Calculated properties

Q: What does r²SCAN give for hexagonal BeO in P63mc (wurtzite structure, in tension along [0001], other stresses relaxed)?
A: The transverse strain (along [2-1-10], at 11.2% tensile strain) is -0.9 % and the transverse strain (along [2-1-10], at 12.5% tensile strain) is -0.9 %.

Task: estimate the PBEsol on HSE06 geometries result for the Mn_Hf defect in ordered Hf0.5Zr0.5O2 in Pc (polar orthorhombic phase, Hf and Zr in alternate (001) planes, charge -2, spin 5/2, about C1 symmetry, nucleus: Zr with 7 O at 2.06 to 2.26 Å, 3.43 Å from the atom with the most spin) (remark: hardly checked against measurements for such a metal; the isotropic part lacks core polarization).
Answer: axial ⁹¹Zr hyperfine coupling b (A∥ = a + 2b) -0.17 MHz

Task: estimate the r²SCAN with semicore states result for a Ga atom (bonded to 4 O at 1.82 to 1.86 Å) (the higher in coupling of 2 such) in amorphous Ga-Zn oxide (Ga:Zn = 2:1) (defect-free, quenched sample 3) (remark: such values missed their lab check; a learned potential made the glass).
Answer: quadrupole coupling C_Q of ⁷¹Ga 12.0 MHz

Task: estimate the HSE result for the (Zn_Sn + Sb_Sn) complex in rutile SnO2 (charge +1, spin 1, about C1 symmetry, nucleus: Sb with 6 O at 1.94 to 2.03 Å, part of the defect, 4.97 Å from the atom with the most spin) (remark: the isotropic part lacks core polarization).
Answer: isotropic ¹²¹Sb hyperfine coupling a -3.16 MHz and axial ¹²¹Sb hyperfine coupling b (A∥ = a + 2b) 0.19 MHz

Task: estimate the TASK on r²SCAN geometries result for titanium-doped InP (F-43m) with a dopant concentration of 6.1×10²⁰ atoms/cm³ (3.12% of the indium replaced) (periodic array of neutral dopants, at the undoped r2SCAN+rVV10 lattice, site symmetry -42m, no spin-orbit coupling) (remark: not checked against measurements; another form is close in energy, and other methods may prefer it).
Answer: shift of the valence band edge on doping (aligned at the host's cores) -0.091 eV, spectral weight kept by the valence band edge 91 %, share of the valence band edge on Ti 2.8 %, spin splitting of the valence band edge (minority minus majority) 0.021 eV, shift of the conduction band edge on doping (aligned at the host's cores) 0.058 eV and spectral weight kept by the conduction band edge 95 %

Q: What does transition-state theory on rev-vdW-DF2//r²SCAN+rVV10 give for the reaction O-AlCl(OH)* + H2O → O-Al(OH)2* + HCl (co-reactant's ligand exchange; following O-H* + AlCl3 → O-AlCl2* + HCl and then O-AlCl2* + H2O → O-AlCl(OH)* + HCl; the grafted Al is bonded to one O and one OH of the surface) on α-cristobalite SiO2(101) with 4.9 single silanols per nm² (1.63 nm² cell) (remark: r2SCAN+rVV10 missed its lab check on barriers; a higher saddle may lie on the way; the products lie above the transition state)?
A: The log10 of the rate constant of crossing the barrier in s⁻¹ (from the adsorbed state, 400 °C) is 5.5.

Task: estimate the r²SCAN on HSE06 geometries result for the (W_Hf + Mg_Hf) complex in m-HfO2 (charge +1, spin 1/2, about C1 symmetry, nucleus: O with 3 Hf at 2.04 to 2.18 Å, 2.75 Å from the atom with the most spin) (remark: this charge is never the stable one; in a test radical the isotropic part was over 25% off the all-electron value).
Answer: isotropic ¹⁷O hyperfine coupling a -11.1 MHz and axial ¹⁷O hyperfine coupling b (A∥ = a + 2b) -9.18 MHz

Q: What does a mean-field microkinetic model on RPBE//rev-vdW-DF2 (worse than guessing on published processes) give for thermal ALD of Mo on Mo(111) from MoO2(acac)2, then O3, then H2 (doses: 10 Pa for 2 s then 100 Pa for 10 s then 100 Pa for 10 s, with 5 s purges, acac: acetylacetonate) (remark: this model missed its lab check; the precursor already loosens a ligand as it lands; the model has no sink for the precursor's carbon, so any that stays limits growth; a real surface may go on oxidising; saturation is unsure, as dense layers rebuild the surface; etching; that may be false, as this functional puts deposition too far uphill; etching may be this functional's error)?
A: The net Mo growth per cycle (400 °C) is -3.9 atoms/nm².

Task: estimate the r²SCAN result for an In atom (bonded to 4 O; to 5 O without the defect; 2.14 Å from the defect) at an O vacancy holding one H (charge -1; as H on metal; the missing O was bonded to 2 In and 2 Zn; nearest metals Zn at 1.7 Å, Zn at 2.0 Å, In at 2.1 Å, In at 2.1 Å and In at 3.1 Å) in amorphous 1:1:2 indium-gallium-zinc oxide (remark: not checked against measurements; a learned potential made the glass; it may ionize in a larger cell; metals trap two of the electrons, and in HSE06 such forms are almost never as stable as charge +1; without the cell's charged background, about 0.2 eV higher per unit of positive charge; with the core hole its sign may differ).
Answer: initial-state In 1s binding-energy shift (relative to its element's mean in the defect-free film) 0.65 eV and initial-state In 1s binding-energy shift (relative to the same atom without the defect) 0.17 eV

Task: estimate the HSE06 on r²SCAN geometries result for F interstitial at the In-core 30° Shockley partial dislocation in cubic InP in F-43m (Burgers vector 1/6⟨112⟩, line along ⟨110⟩, glide plane (111), core structure: glide set, with its core atoms paired along the line, one defect per 16.7 Å of line) (remark: the same calculation in r2SCAN missed its lab check in Si; includes the potential of a charged line, which depends on the cell).
Answer: binding energy to the dislocation (positive if they attract, Fermi level 65% of the way up the gap, charge +1 at the core and -1 in the bulk) 1.57 eV and binding energy to the dislocation (positive if they attract, charge +1) 2.57 eV

Task: estimate the r²SCAN+rVV10 result for a RuAl(110)/Pca2_1-Hf0.5Zr0.5O2(001)/RuAl(110) heterostructure under short-circuit boundary conditions (8 cation planes thick, ordered alloy, CsCl-type RuAl strained to fit the film, abrupt single-domain model, polarization counted from cubic fluorite, with 1/2 N added for each outermost cation at its top interface, polarized away from the top interface) (remark: not checked against measurements; includes any change in the interface's reconstruction).
Answer: energy change from the stoichiometric interface (relative to N2 at 0 K, uncorrected) -1.01 eV per N added

Task: estimate the HSE06 on r²SCAN geometries result for an O atom (bonded to 1 Ga and 2 Zn; 3.52 Å from the defect) at interstitial H (charge +1; as a hydroxyl; nearest metals Ga at 2.4 Å, Zn at 2.6 Å, Ga at 3.2 Å, Zn at 3.4 Å and Zn at 3.6 Å) in amorphous Ga-Zn oxide (Ga:Zn = 1:1) (remark: such values missed their lab check; a learned potential made the glass; includes a lasting rearrangement of the glass).
Answer: quadrupole coupling C_Q of ¹⁷O 4.82 MHz

Q: What does ωB97M-V//r²SCAN+rVV10 give for the reaction Al* + SnCl4(g) → [1 Sn in Al's place, with 1 Cl adsorbed]* + AlCl3(g) at a top Al atom (originally bonded to 3 O) on bare alpha-Al2O3(0001) (1.37 nm² cell) (remark: not checked against measurements)?
A: The reaction energy of the conversion is 0.58 eV.

Task: estimate the r²SCAN on HSE06 geometries result for Mo on Si's site in 3C-SiC in F-43m (3C polytype, charge +1, spin 1/2, about D2d symmetry, nucleus: C with 4 Si at 1.87 to 1.89 Å, 4.77 Å from the atom with the most spin, mean of 8 alike).
Answer: net spin on the atom (in its Voronoi cell) 0.003 electrons

Q: What does r²SCAN on r²SCAN+rVV10 geometries give for the adsorbed product of the step CCTBA → CO* + C11H10Co2O5* (CCTBA dissociates at its Co-C bond) on clean (111) surface of copper (coverage 1.14 per nm²) (remark: the product may have lower forms)?
A: The work function with the adsorbate is 4.46 eV.

Task: estimate the G0W0 from r²SCAN + r²SCAN relaxation energies result for the B_O defect in C-type La2O3 (remark: r2SCAN misplaces the host's 4f levels; a charge may not be stable; the host's gap may be too narrow; the carriers probably lie mostly on the host's atoms; not converged with the cell's size; not checked against measurements).
Answer: transition level above valence band (+3/+2) 3.60 eV